triclinic C26H36Cd2N2S6 [P-1, #2] | r2SCAN+rVV10 | energy above the convex hull: 146 meV/atom | cohesive energy: 4.46 eV atom⁻¹ | theoretical density: 1.66 g/cc
monoclinic C3 N2 Ti8 [C2/m, #12] | r2SCAN | C44: 81.8 GPa | C55: 86.2 GPa | C66: 154 GPa | C15: 13.4 GPa | C25: -8.5 GPa | C35: 2.8 GPa
tetragonal Cl3 Fr1 Tl2 [I4/mmm, #139] | r2SCAN+rVV10 | main component Vzz of the EFG tensor at Fr: 12.2 ×10²¹ V/m² | asymmetry parameter η of the Fr EFG tensor: 0.00 | main component Vzz of the EFG tensor at Tl: -8.44 ×10²¹ V/m² | asymmetry parameter η of the Tl EFG tensor: 0.00
CuIn2Se3I [Cm] | r2SCAN+rVV10 | electron effective mass mn* (density of states): 0.14 m₀ | effective density of states for electrons at T = 300 K: 1.3e+18 cm⁻³ | energy difference between the first and second conduction bands: 0.70 eV | effective mass of a hole (m*h): 0.83 m₀ | hole density-of-states effective mass: 2.1 m₀ | valence band effective density of states Nv at 300 K: 7.5e+19 cm⁻³